Relaxed structures from a DFT study of S on Ge's site at the 30° Shockley partial in Ge (Fd-3m)

They can include metastable forms and reference structures, such as a clean host or a free molecule. Learned potentials proposed many of the starting structures, and made any amorphous part.

The defect in the dipole's cell (Ge575S, charge +2, net moment 0.1 μB), relaxed in r2SCAN with forces of up to 0.11 eV/Å left:
576
Lattice="21.4749 -19.7064 0.976 20.3655 19.7064 -0.8394 0 0 16.0607" pbc="T T T"
Ge 12.521 9.418 -0.336
Ge 28.772 10.255 -0.282
Ge 17.226 6.145 -0.164
Ge 26.494 6.965 -0.194
Ge 26.473 9.415 -0.2
Ge 14.86 10.231 -0.213
Ge 14.889 12.7 -0.188
Ge 21.937 2.867 -0.061
Ge 17.277 3.687 -0.098
Ge 24.239 3.693 -0.091
Ge 24.188 6.146 -0.141
Ge 19.547 6.959 -0.137
Ge 19.529 9.417 -0.15
Ge 21.848 10.234 -0.148
Ge 21.855 12.693 -0.115
Ge 17.227 13.515 -0.122
Ge 24.17 13.514 -0.143
Ge 24.205 15.971 -0.074
Ge 17.284 15.976 -0.041
Ge 19.624 16.808 -0.019
Ge 15.196 0.405 0.07
Ge 22.03 0.411 0.053
Ge 12.931 -0.429 0.152
Ge 12.968 -2.899 0.286
Ge 31.648 -3.621 0.449
Ge 10.748 -6.302 0.46
Ge 31.688 -6.109 0.529
Ge 10.74 -3.896 0.459
Ge 8.41 -7.021 0.584
Ge 6.142 -2.895 0.702
Ge 34.028 -2.829 0.903
Ge 6.204 -0.409 0.878
Ge 3.947 0.428 0.978
Ge 41.295 -0.426 1.113
Ge 39.013 0.42 1.175
Ge 4.233 2.886 1.205
Ge 6.603 3.685 1.284
Ge 34.267 -0.383 1.351
Ge 6.649 6.153 1.371
Ge 34.555 3.756 1.497
Ge 34.578 6.2 1.541
Ge 8.998 6.936 1.582
Ge 11.355 10.261 1.644
Ge 32.246 2.983 1.714
Ge 13.714 6.135 1.747
Ge 29.959 7.013 1.67
Ge 29.944 9.452 1.694
Ge 9.598 -0.653 1.793
Ge 11.434 2.811 1.754
Ge 13.754 3.67 1.831
Ge 27.667 6.163 1.802
Ge 16.042 6.957 1.828
Ge 16.034 9.421 1.809
Ge 25.315 10.228 1.817
Ge 25.314 12.678 1.845
Ge 18.455 2.864 1.934
Ge 25.416 2.88 1.917
Ge 20.767 3.683 1.937
Ge 27.71 3.708 1.856
Ge 20.713 6.139 1.88
Ge 23.025 6.958 1.868
Ge 23.004 9.412 1.857
Ge 18.362 10.236 1.855
Ge 18.38 12.697 1.889
Ge 20.705 13.518 1.904
Ge 23.238 -0.407 2.049
Ge 30.049 -0.378 2.019
Ge 25.533 0.422 1.997
Ge 20.755 15.976 1.981
Ge 23.078 16.807 1.959
Ge 16.281 -0.42 2.131
Ge 11.747 0.384 2.133
Ge 18.58 0.41 2.087
Ge 18.768 -16.813 2.195
Ge 21.092 -15.982 2.174
Ge 21.142 -13.521 2.249
Ge 21.047 -3.697 2.206
Ge 16.418 -2.875 2.224
Ge 23.352 -2.859 2.207
Ge 16.522 -12.694 2.307
Ge 23.473 -12.702 2.266
Ge 16.519 -10.242 2.333
Ge 23.486 -10.234 2.297
Ge 18.832 -9.425 2.293
Ge 25.829 -9.426 2.346
Ge 18.804 -6.971 2.279
Ge 25.777 -6.943 2.326
Ge 14.171 -6.165 2.346
Ge 21.117 -6.152 2.268
Ge 14.125 -3.711 2.292
Ge 28.149 -6.203 2.442
S 28.133 -3.718 2.378
Ge 9.581 -3.009 2.433
Ge 30.471 -2.799 2.428
Ge 32.236 0.614 2.361
Ge 30.5 -10.282 2.515
Ge 11.896 -9.46 2.456
Ge 11.88 -7.021 2.48
Ge 32.86 -6.96 2.579
Ge 7.256 -6.217 2.611
Ge 7.276 -3.778 2.656
Ge 35.206 -6.169 2.786
Ge 7.578 0.375 2.803
Ge 35.247 -3.703 2.874
Ge 37.615 -2.893 2.951
Ge 2.832 -0.426 2.979
Ge 0.548 0.417 3.04
Ge 37.897 -0.436 3.176
Ge 35.64 0.402 3.277
Ge 7.801 2.823 3.273
Ge 35.701 2.887 3.45
Ge 10.178 6.081 3.627
Ge 33.431 7.012 3.567
Ge 10.172 3.584 3.687
Ge 31.104 3.886 3.689
Ge 31.094 6.293 3.689
Ge 12.513 6.935 3.727
Ge 12.522 9.419 3.684
Ge 28.789 10.238 3.733
Ge 26.505 6.97 3.819
Ge 26.479 9.421 3.814
Ge 14.858 10.238 3.804
Ge 14.882 12.709 3.837
Ge 14.947 2.854 3.883
Ge 28.87 2.908 3.863
Ge 17.27 3.679 3.921
Ge 24.25 3.685 3.924
Ge 17.219 6.139 3.853
Ge 24.2 6.142 3.871
Ge 19.541 6.956 3.879
Ge 19.528 9.415 3.865
Ge 21.847 10.235 3.868
Ge 21.862 12.694 3.899
Ge 17.22 13.518 3.9
Ge 24.18 13.514 3.87
Ge 24.227 15.973 3.936
Ge 26.658 -0.409 4.033
Ge 28.913 0.439 4.017
Ge 21.947 2.866 3.954
Ge 17.271 15.979 3.987
Ge 19.608 16.81 4.003
Ge 19.788 -0.413 4.083
Ge 15.071 0.402 4.119
Ge 22.084 0.412 4.06
Ge 22.22 -16.817 4.173
Ge 17.638 -15.98 4.227
Ge 24.56 -15.989 4.196
Ge 17.589 -3.697 4.232
Ge 24.556 -3.722 4.207
Ge 19.89 -2.868 4.203
Ge 12.764 -0.455 4.231
Ge 17.671 -13.523 4.294
Ge 24.619 -13.527 4.277
Ge 19.987 -12.705 4.267
Ge 26.96 -12.721 4.343
Ge 19.989 -10.247 4.297
Ge 22.311 -9.434 4.302
Ge 15.342 -6.973 4.342
Ge 22.277 -6.978 4.286
Ge 17.648 -6.151 4.288
Ge 24.6 -6.172 4.329
Ge 12.969 -2.902 4.308
Ge 26.883 -2.87 4.321
Ge 13.067 -10.263 4.432
Ge 26.986 -10.249 4.373
Ge 15.366 -9.423 4.351
Ge 29.327 -9.448 4.492
Ge 29.367 -6.956 4.489
Ge 10.699 -6.173 4.484
Ge 10.681 -3.71 4.492
Ge 31.713 -3.624 4.525
Ge 8.406 -7.021 4.601
Ge 31.703 -6.111 4.553
Ge 6.186 -2.925 4.709
Ge 6.4 -0.458 4.824
Ge 34.105 -2.85 4.883
Ge 4.099 0.408 4.942
Ge 32.315 0.636 4.927
Ge 41.229 -0.425 5.173
Ge 38.943 0.416 5.249
Ge 4.254 2.877 5.208
Ge 34.454 -0.417 5.262
Ge 6.615 3.677 5.278
Ge 6.658 6.148 5.376
Ge 34.589 3.777 5.478
Ge 34.592 6.214 5.549
Ge 32.293 2.991 5.597
Ge 9.003 6.936 5.593
Ge 29.955 7.016 5.736
Ge 29.943 9.454 5.736
Ge 11.354 10.263 5.663
Ge 11.402 2.794 5.784
Ge 13.703 6.123 5.768
Ge 27.661 6.163 5.824
Ge 16.034 6.95 5.843
Ge 16.031 9.415 5.822
Ge 25.314 10.225 5.833
Ge 30.275 -0.36 5.939
Ge 18.46 2.864 5.946
Ge 25.421 2.855 5.93
Ge 13.736 3.652 5.851
Ge 20.771 3.683 5.95
Ge 27.706 3.709 5.868
Ge 20.716 6.139 5.892
Ge 23.028 6.955 5.877
Ge 23.003 9.409 5.87
Ge 18.361 10.231 5.869
Ge 18.384 12.692 5.901
Ge 25.309 12.675 5.866
Ge 20.709 13.517 5.914
Ge 20.763 15.976 5.988
Ge 23.088 16.809 5.964
Ge 16.321 -0.421 6.096
Ge 23.222 -0.42 6.096
Ge 18.611 0.41 6.069
Ge 25.518 0.387 6.064
Ge 18.754 -16.817 6.22
Ge 21.08 -15.986 6.197
Ge 21.076 -3.697 6.212
Ge 16.423 -2.877 6.229
Ge 23.397 -2.87 6.217
Ge 21.132 -13.527 6.268
Ge 16.533 -12.684 6.316
Ge 23.459 -12.707 6.285
Ge 16.526 -10.234 6.347
Ge 23.477 -10.246 6.315
Ge 18.838 -9.42 6.31
Ge 18.807 -6.966 6.298
Ge 25.804 -6.972 6.347
Ge 21.12 -6.151 6.288
Ge 14.131 -3.714 6.312
Ge 28.144 -3.69 6.347
Ge 11.571 0.358 6.254
Ge 11.897 -9.464 6.443
Ge 25.81 -9.437 6.367
Ge 11.885 -7.027 6.442
Ge 14.177 -6.168 6.354
Ge 28.137 -6.155 6.442
Ge 30.457 -2.792 6.425
Ge 30.501 -10.282 6.535
Ge 32.856 -6.959 6.611
Ge 7.248 -6.222 6.633
Ge 9.549 -2.998 6.583
Ge 7.254 -3.786 6.706
Ge 35.197 -6.161 6.816
Ge 35.236 -3.692 6.918
Ge 2.9 -0.424 6.935
Ge 7.39 0.413 6.926
Ge 37.595 -2.885 6.981
Ge 0.614 0.416 7.011
Ge 37.746 -0.416 7.243
Ge 9.527 -0.646 7.258
Ge 7.763 2.846 7.306
Ge 35.447 0.452 7.363
Ge 35.658 2.918 7.475
Ge 10.169 6.084 7.647
Ge 33.435 7.013 7.581
Ge 10.152 3.591 7.709
Ge 31.16 3.703 7.689
Ge 31.142 6.166 7.695
Ge 12.508 6.935 7.745
Ge 12.521 9.418 7.699
Ge 28.773 10.254 7.748
Ge 26.495 6.964 7.837
Ge 26.473 9.414 7.83
Ge 14.86 10.232 7.818
Ge 14.89 12.701 7.847
Ge 14.963 2.854 7.894
Ge 28.871 2.9 7.871
Ge 17.277 3.688 7.932
Ge 24.247 3.676 7.932
Ge 17.225 6.146 7.866
Ge 24.192 6.135 7.883
Ge 19.546 6.96 7.892
Ge 19.528 9.418 7.881
Ge 21.847 10.236 7.882
Ge 21.855 12.694 7.915
Ge 17.227 13.515 7.91
Ge 24.17 13.514 7.888
Ge 26.771 -0.41 8.05
Ge 29.075 0.453 7.955
Ge 21.942 2.86 7.968
Ge 17.287 15.976 7.992
Ge 24.204 15.971 7.958
Ge 19.625 16.808 8.013
Ge 19.744 -0.419 8.109
Ge 15.196 0.406 8.099
Ge 22.042 0.404 8.084
Ge 22.235 -16.818 8.182
Ge 17.617 -15.982 8.248
Ge 24.573 -15.992 8.201
Ge 17.589 -3.696 8.242
Ge 19.896 -2.872 8.209
Ge 12.93 -0.427 8.183
Ge 17.661 -13.524 8.313
Ge 24.625 -13.531 8.285
Ge 19.98 -12.706 8.284
Ge 19.992 -10.247 8.313
Ge 22.312 -9.43 8.318
Ge 22.295 -6.971 8.3
Ge 17.638 -6.151 8.304
Ge 24.617 -6.154 8.331
Ge 24.568 -3.696 8.251
Ge 12.969 -2.898 8.316
Ge 26.883 -2.858 8.289
Ge 26.966 -12.729 8.353
Ge 26.988 -10.258 8.384
Ge 13.051 -10.246 8.448
Ge 15.362 -9.429 8.366
Ge 15.332 -6.978 8.359
Ge 29.325 -9.442 8.512
Ge 29.34 -6.958 8.477
Ge 10.748 -6.302 8.49
Ge 10.74 -3.896 8.491
Ge 31.684 -3.601 8.515
Ge 8.41 -7.022 8.614
Ge 31.672 -6.096 8.567
Ge 6.141 -2.894 8.734
Ge 34.051 -2.83 8.919
Ge 6.203 -0.409 8.909
Ge 3.946 0.428 9.009
Ge 41.296 -0.426 9.144
Ge 39.013 0.418 9.206
Ge 4.232 2.885 9.236
Ge 6.602 3.685 9.315
Ge 34.268 -0.383 9.382
Ge 6.648 6.152 9.401
Ge 34.566 3.771 9.527
Ge 34.586 6.209 9.571
Ge 8.997 6.936 9.614
Ge 32.261 3.004 9.746
Ge 29.96 7.014 9.699
Ge 29.945 9.452 9.724
Ge 11.351 10.264 9.675
Ge 9.598 -0.653 9.824
Ge 11.432 2.814 9.786
Ge 13.714 6.135 9.778
Ge 27.668 6.161 9.832
Ge 16.034 9.421 9.84
Ge 25.315 10.228 9.847
Ge 25.418 2.872 9.945
Ge 13.754 3.67 9.861
Ge 27.71 3.707 9.886
Ge 20.714 6.138 9.908
Ge 16.042 6.957 9.858
Ge 23.026 6.955 9.89
Ge 23.005 9.41 9.882
Ge 18.362 10.236 9.886
Ge 18.38 12.698 9.92
Ge 25.315 12.678 9.875
Ge 20.705 13.517 9.935
Ge 30.097 -0.39 10.048
Ge 25.546 0.416 10.03
Ge 18.457 2.863 9.962
Ge 20.768 3.682 9.963
Ge 20.752 15.976 10.014
Ge 23.075 16.807 9.992
Ge 23.249 -0.416 10.082
Ge 18.582 0.409 10.112
Ge 18.766 -16.816 10.226
Ge 21.088 -15.987 10.204
Ge 21.063 -3.694 10.232
Ge 16.425 -2.875 10.248
Ge 23.373 -2.869 10.229
Ge 16.282 -0.42 10.159
Ge 11.745 0.386 10.165
Ge 21.137 -13.529 10.28
Ge 16.527 -12.687 10.338
Ge 23.464 -12.712 10.296
Ge 23.478 -10.251 10.327
Ge 18.835 -9.422 10.323
Ge 18.81 -6.968 10.308
Ge 21.122 -6.149 10.296
Ge 14.129 -3.711 10.32
Ge 28.097 -3.685 10.343
Ge 16.524 -10.237 10.363
Ge 25.808 -9.439 10.375
Ge 25.799 -6.976 10.353
Ge 14.173 -6.165 10.376
Ge 28.124 -6.15 10.443
Ge 30.411 -2.815 10.435
Ge 32.246 0.647 10.383
Ge 30.498 -10.285 10.547
Ge 11.898 -9.459 10.486
Ge 11.881 -7.02 10.51
Ge 9.581 -3.01 10.463
Ge 32.853 -6.956 10.608
Ge 7.256 -6.217 10.641
Ge 7.276 -3.779 10.686
Ge 35.199 -6.167 10.817
Ge 7.577 0.375 10.834
Ge 35.245 -3.701 10.906
Ge 37.612 -2.895 10.982
Ge 2.831 -0.427 11.01
Ge 0.547 0.416 11.072
Ge 37.897 -0.438 11.207
Ge 35.642 0.401 11.306
Ge 7.801 2.823 11.304
Ge 35.701 2.887 11.481
Ge 33.431 7.013 11.597
Ge 10.17 3.587 11.721
Ge 31.101 3.89 11.719
Ge 10.176 6.086 11.66
Ge 31.093 6.296 11.72
Ge 12.519 9.419 11.712
Ge 12.513 6.936 11.758
Ge 26.506 6.972 11.848
Ge 26.479 9.422 11.844
Ge 14.855 10.239 11.835
Ge 28.79 10.238 11.763
Ge 14.948 2.853 11.912
Ge 28.871 2.9 11.89
Ge 17.271 3.678 11.949
Ge 24.245 3.696 11.943
Ge 17.22 6.138 11.882
Ge 24.198 6.149 11.897
Ge 19.542 6.955 11.908
Ge 19.528 9.414 11.894
Ge 21.849 10.232 11.896
Ge 14.88 12.71 11.864
Ge 21.863 12.692 11.928
Ge 17.218 13.517 11.932
Ge 24.181 13.514 11.9
Ge 28.906 0.429 12.021
Ge 21.946 2.869 11.981
Ge 17.262 15.978 12.02
Ge 24.227 15.973 11.967
Ge 19.602 16.809 12.037
Ge 19.785 -0.413 12.111
Ge 26.64 -0.404 12.091
Ge 15.071 0.401 12.148
Ge 22.081 0.415 12.078
Ge 22.219 -16.818 12.204
Ge 24.559 -15.99 12.228
Ge 19.892 -2.866 12.225
Ge 17.637 -15.98 12.258
Ge 17.671 -13.523 12.325
Ge 24.618 -13.529 12.307
Ge 19.986 -12.705 12.297
Ge 19.99 -10.247 12.327
Ge 22.31 -9.432 12.33
Ge 22.286 -6.975 12.313
Ge 17.65 -6.151 12.316
Ge 24.607 -6.161 12.337
Ge 17.588 -3.698 12.261
Ge 24.551 -3.705 12.26
Ge 12.97 -2.902 12.337
Ge 26.852 -2.851 12.297
Ge 12.764 -0.455 12.261
Ge 26.958 -12.72 12.373
Ge 26.986 -10.251 12.396
Ge 15.368 -9.422 12.381
Ge 15.343 -6.972 12.372
Ge 13.068 -10.262 12.462
Ge 29.325 -9.438 12.522
Ge 29.343 -6.956 12.469
Ge 10.7 -6.173 12.514
Ge 10.682 -3.711 12.521
Ge 31.698 -3.605 12.503
Ge 8.407 -7.021 12.631
Ge 31.678 -6.097 12.571
Ge 6.186 -2.925 12.739
Ge 34.082 -2.854 12.912
Ge 6.4 -0.458 12.855
Ge 32.32 0.643 12.948
Ge 4.098 0.408 12.973
Ge 41.228 -0.426 13.205
Ge 4.255 2.877 13.239
Ge 34.452 -0.423 13.287
Ge 38.942 0.414 13.28
Ge 6.616 3.678 13.31
Ge 6.658 6.15 13.405
Ge 34.588 3.778 13.508
Ge 32.292 2.994 13.625
Ge 34.593 6.215 13.579
Ge 9 6.946 13.629
Ge 11.351 10.265 13.691
Ge 11.403 2.793 13.814
Ge 13.704 6.123 13.797
Ge 29.954 7.019 13.767
Ge 29.943 9.456 13.768
Ge 30.271 -0.355 13.944
Ge 13.737 3.651 13.881
Ge 27.702 3.712 13.891
Ge 20.715 6.14 13.922
Ge 27.661 6.165 13.854
Ge 16.035 6.949 13.873
Ge 23.028 6.956 13.907
Ge 16.032 9.414 13.851
Ge 23.003 9.41 13.9
Ge 18.362 10.23 13.899
Ge 25.314 10.225 13.863
Ge 18.384 12.691 13.93
Ge 25.309 12.674 13.896
Ge 20.71 13.515 13.944
Ge 18.46 2.864 13.976
Ge 25.405 2.893 13.962
Ge 20.769 3.685 13.978
Ge 20.762 15.974 14.018
Ge 23.088 16.808 13.994
Ge 16.319 -0.421 14.126
Ge 23.206 -0.409 14.127
Ge 18.608 0.41 14.097
Ge 25.484 0.44 14.065
Ge 21.079 -15.987 14.228
Ge 23.358 -2.859 14.227
Ge 18.753 -16.818 14.251
Ge 21.132 -13.528 14.299
Ge 16.533 -12.683 14.347
Ge 23.459 -12.707 14.314
Ge 23.476 -10.246 14.342
Ge 18.837 -9.42 14.34
Ge 18.805 -6.966 14.329
Ge 21.119 -6.15 14.313
Ge 14.13 -3.715 14.342
Ge 21.047 -3.696 14.253
Ge 28.131 -3.684 14.327
Ge 16.421 -2.877 14.259
Ge 11.572 0.357 14.285
Ge 16.525 -10.234 14.378
Ge 25.809 -9.436 14.389
Ge 25.798 -6.971 14.357
Ge 14.177 -6.168 14.384
Ge 28.128 -6.148 14.437
Ge 30.444 -2.787 14.418
Ge 11.897 -9.464 14.474
Ge 11.885 -7.027 14.473
Ge 30.494 -10.268 14.564
Ge 32.85 -6.957 14.615
Ge 9.55 -2.999 14.612
Ge 7.249 -6.223 14.663
Ge 7.255 -3.786 14.735
Ge 35.191 -6.163 14.843
Ge 35.211 -3.694 14.946
Ge 37.578 -2.885 15.017
Ge 2.9 -0.424 14.966
Ge 0.614 0.417 15.041
Ge 7.391 0.413 14.957
Ge 9.528 -0.647 15.287
Ge 37.744 -0.416 15.275
Ge 7.764 2.846 15.337
Ge 35.442 0.45 15.387
Ge 35.654 2.915 15.505
Ge 33.434 7.011 15.611
Ge 10.153 3.59 15.739
Ge 31.157 3.701 15.715
Ge 10.169 6.085 15.676
Ge 31.14 6.165 15.726
Ge 12.508 6.935 15.774
Ge 14.963 2.853 15.925
Ge 28.866 2.907 15.899
Ge 29.07 0.457 15.959
Ge 26.762 -2.796 16.134
Ge 19.735 -0.416 16.142
Ge 26.747 -0.351 16.055
Ge 22.237 -16.817 16.212
Ge 24.575 -15.99 16.232
Ge 19.877 -2.87 16.247
Ge 17.614 -15.984 16.279
Ge 17.66 -13.525 16.343
Ge 24.626 -13.527 16.315
Ge 19.979 -12.706 16.315
Ge 19.99 -10.248 16.344
Ge 22.311 -9.432 16.346
Ge 22.283 -6.974 16.33
Ge 17.635 -6.151 16.334
Ge 24.61 -6.164 16.342
Ge 17.576 -3.696 16.278
Ge 24.501 -3.712 16.282
Ge 26.968 -12.726 16.384
Ge 26.987 -10.251 16.408
Ge 15.36 -9.43 16.397
Ge 15.33 -6.979 16.39
Ge 13.049 -10.248 16.479
Ge 29.346 -6.921 16.473
Ge 29.317 -9.425 16.553
